First-principles data

Within PBEsol on r2SCAN+rVV10 geometries, a short-circuited capacitor of tetragonal P4mm BaTiO3(001) with Co-terminated CoAl(001) electrodes (16 cation planes thick, ending in TiO2 below and BaO above, CsCl-type CoAl strained to fit the film, abrupt single-domain model, polarized toward the top interface) (remark: the same calculation in HSE06 missed its lab check; carriers spilled into the film in r2SCAN+rVV10, so barriers and fields reflect a pinned band edge, not the interface) is found to have an electron barrier (interface that the polarization points away from) of 0.39 eV, an electron barrier (interface that the polarization points toward) of -0.20 eV, a hole barrier (interface that the polarization points away from) of 1.42 eV and a hole barrier (interface that the polarization points toward) of 2.01 eV.
Within harmonic transition-state theory on optB88-vdW//rev-vdW-DF2, the reaction TiCpCl3* + Al* → TiCpCl2* + AlCl* on Al-terminated γ-TiAl(110) (remark: the same calculation in rev-vdW-DF2 missed its lab check on barriers) is found to have a log10 of the forward rate constant in s⁻¹ (200 °C, per site at unit coverages) of 10.1, a log10 of the forward rate constant in s⁻¹ (300 °C, per site at unit coverages) of 10.5, a log10 of the forward rate constant in s⁻¹ (400 °C, per site at unit coverages) of 10.8 and a log10 of the backward rate constant in s⁻¹ (300 °C, per site at unit coverages) of -2.4.
the gas-phase reaction Al(MeCp)Cl2 → Al(MeCp)Cl + Cl was studied in optB88-vdW//PBE0-D3(BJ) (remark: not checked against measurements), where its reaction enthalpy at 298 K equals 450.4 kJ/mol.
Within r2SCAN+rVV10//rev-vdW-DF2, Co(CH3NC(CH3)NCH2) adsorbed on Co/Si-terminated CoSi(100) precovered with 6.8 SiCl per nm² (supercell area of 1.17 nm²) (remark: the same calculation in rev-vdW-DF2 missed its lab check on clean surfaces; the energy of spin polarization is rev-vdW-DF2's; the layer has a lower arrangement that the search missed; the slab's lower magnetic state isn't used) is found to have a formation energy (against Co(s), CH4(g), NH3(g) and H2(g)) of 4.91 eV.
AlN(0001) with every outermost Al singly capped (NH2:NH3 = 3:1), following NH2 → Cl ligand exchange at 1.0 nm⁻² (1.00 nm² supercell) was studied in r2SCAN+rVV10 (remark: the polar slab has an unscreened field), where its mean Bader charge before the modification (surface Al bonded to 1 Cl of the added atoms) equals 2.50 e, its mean Bader charge after the modification (surface Al bonded to 1 Cl of the added atoms) equals 2.49 e, its mean length of the intact back bonds to N before the modification (surface Al bonded to 1 Cl of the added atoms) equals 1.898 Å and its mean length of the intact back bonds to N after the modification (surface Al bonded to 1 Cl of the added atoms) equals 1.871 Å.
Interstitial Ga in InGaZnO4 [P2/m] (with its cations ordered, net spin 0 μB at charge +3 and 1 μB at charge +2, in a metastable form at charge +3) was studied in HISS (remark: the same atoms are lower as another defect; one charge is never the lowest (negative U); such values missed their lab check), where its relaxation energy (charge +3, from the geometry of charge +2) equals 1.30 eV, its Huang Rhys factor (charge +3, from the geometry of charge +2) equals 34, its effective phonon energy (charge +3, along the +3/+2 configuration coordinate) equals 35 meV, its effective phonon energy (charge +2, along the +3/+2 configuration coordinate) equals 35 meV and its emission width at 0 K (hole capture at charge +2) equals 0.55 eV.
Within r²SCAN, the Zn–H complex (Zn_Si–H_i) in silicon (Si) (charge -1, Cs symmetry, atom: the defect's H, with 1 Si and 1 Zn as neighbours) is found to have a single-atom (Einstein) wavenumber (stiffest axis, with all other atoms held) of 2193 cm-1, a single-atom (Einstein) wavenumber (middle axis, with all other atoms held) of 629 cm-1 and a single-atom (Einstein) wavenumber (softest axis, with all other atoms held) of 341 cm-1.
Within ωB97M-V/SMD//B3LYP-D4, the second intermediate in the aqueous cleavage of the Sn-O bond of Sn(OH)2F-OSn(OH)3 (a cluster model of SnO2) by HF with H3O⁺ (3 further explicit waters, etchant at 1 mol/L, its parts already together, a path on which the metal first binds the new group; at this point: with the bond whole and a new group other than water on the metal) is found to have a Sn-O Wiberg bond order (bond to the leaving group) of 0.22, an intrinsic atomic orbital charge on the central Sn of 2.06 e and an intrinsic atomic orbital charge on the leaving O of -0.69 e.
gaseous CClI (name: chloroiodomethylene) was studied in ωB97M-V without VV10//ωB97X-D3(BJ), where its dipole moment equals 1.19 D.
Within r2SCAN+rVV10 with HSE06 band edges, Sr substituting for W in tungstenite (tungsten disulfide) [P6_3/mmc] (remark: a further charge may be stable) is found to have a highest stable charge of 0.00 e.
A Zn atom (bonded to 4 O; 3.52 Å from the defect) at an O vacancy (charge 0; the missing O was bonded to 1 In, 1 Ga and 1 Zn; nearest metals Ga at 1.5 Å, In at 1.9 Å, Zn at 2.5 Å, Ga at 3.4 Å and Zn at 3.5 Å) in amorphous In-Ga-Zn oxide (In:Ga:Zn = 2:1:1) was studied in HSE06 on r2SCAN geometries (remark: such values missed their lab check; a learned potential made the glass), where its quadrupole coupling C_Q of ⁶⁷Zn equals -39.5 MHz.
Within B2GP-PLYP-D3(BJ)//ωB97X-D3(BJ), the reaction PCl(g) → P(g) + Cl(g) (remark: not checked against measurements) is found to have a bond dissociation energy at 0 K of 3.27 eV.
parallel-stacked bilayer BN (Ab Bc registry) (under 2 GPa of vertical compressive stress, atomic planes lettered upward, capitals mark anions) was studied in optB86b-vdW (remark: not checked against measurements; sensitive to the choice of valence shells), where its interlayer spacing between the facing atomic planes equals 3.119 Å.
Within DD-PBE0 on HSE06 geometries, Al on Si's site next to interstitial H in α-quartz SiO2 [P3221] (charge +1, spin 1/2, about C1 symmetry, nucleus: Si with 4 O at 1.60 to 1.61 Å, 3.66 Å from the atom with the most spin) (remark: HSE06, which gave the structure, may spread the hole too far; the isotropic part lacks core polarization) is found to have an isotropic ²⁹Si hyperfine coupling a of 6.90 MHz and an axial ²⁹Si hyperfine coupling b (A∥ = a + 2b) of -0.33 MHz.
gaseous SiH3(CH2SiMe3)⁺ (doublet, cation of: (trimethylsilylmethyl)silane) was studied in ωB97X-D3(BJ), where its shortest Si-H distance (center to ligand) equals 1.475 Å, its longest Si-H distance (center to ligand) equals 1.487 Å, its Si-C distance (center to ligand) equals 1.932 Å, its smallest C-Si-H angle (at the central atom) equals 98 degrees, its largest C-Si-H angle (at the central atom) equals 111 degrees and its smallest H-Si-H angle (at the central atom) equals 113 degrees.
P segregated to the coincidence interface between Mo(110) and TiN(001) (0.84 nm² of interface per solute atom, surface cell ratio 12:10, relative rotation 26.2°, residual TiN strain -1.9% / -4.1%) was studied in r²SCAN (remark: this method missed its lab check; an idealized interface, with no sites tried inside the TiN; the fracture surfaces are metastable), where its Rice-Wang change in the work of separation per solute atom (negative if embrittling) (solute on the Mo fracture surface) equals -0.79 eV and its change in the work of separation per area (solute on the Mo fracture surface) equals -0.15 J/m².